Calculations on WAlO4 in C2/m with DFT-PBEsol yield a calculated bandgap of 1.07 eV.
Calculations on a substitutional B impurity at the Si site (B_Si) in Hf2ZrSiC4 in P3m1 (1 out of 4) with DFT-r2SCAN yield an a-axis lattice constant of 3.603 Å, a c lattice constant of 10.48 Å, an average nearest-neighbor distance at the doped site of 1.562 Å and a ΔV_atom/V_atom of 1.739 %.
With DFT-PBEsol, we obtain for the (100) surface plane of VWMoGe6 in Fmm2 (film 9.3 angstroms in thickness) a specific surface energy of 1.91 J/m².
With MACE-MPA-0 (machine-learned potential), we obtain for Pd2Ni3 in Pm a mean atomic volume of 12.8 Å³ per atom.
With optPBE-vdW, we obtain for a substitutional Au impurity at the Cd site (Au_Cd) in Cd2Zn2SeTe3 in P-4m2 (1 out of 8) a calculated widest gap in the density of states around EF of 0.270 eV and a calculated gap between the highest occupied and lowest unoccupied levels of 0.000 eV.
With DFT-PBEsol, we obtain for HfZrCN in P3m1 a ΔHf of -1.47 eV per atom.
With optB88-vdW, we obtain for the (110) surface plane of Mg3Pd3Ga2 in Cmcm (film 7.7 angstroms in thickness) an electronic DOS in a window of about ±0.2 eV centered on the Fermi energy of 0.406 states/eV per atom.
With PBEsol+DMFT, we obtain for the (010) surface plane of Fe5As in Cmmm (film 17.8 angstroms in thickness) a largest long-lived d-shell local moment in the paramagnetic state of 2.498 μB and a largest instantaneous d-shell moment m_inst of 2.727 μB.
With DFT-PBEsol, we obtain for the (010) surface plane of In5Se in Cm (film 3.8 angstroms in thickness) (remark: doubtful: the cells may differ in a second way, such as a distortion that only some of them made, so their differences needn't come from the stated change) an electronic DOS in a window of about ±0.2 eV centered on the Fermi energy of 0.620 states/eV per atom.
With DFT-HSE06, we obtain for Zr3Nb3C2N4 in P4mm an electronic DOS in a window of about ±0.4 eV centered on the Fermi energy of 0.293 states/eV per atom.
With DFT-PBEsol, we obtain for Y3Ni2CuAl3 in P-62m (remark: without LO-TO splitting) a highest-frequency Γ mode without LO–TO splitting of 296 1/cm.
Calculations on Hf4ZrSe10 in C2/m with MS2 (remark: doubtful: it includes the strain energy of another functional's geometry) yield a ΔHf of -1.38 eV per atom.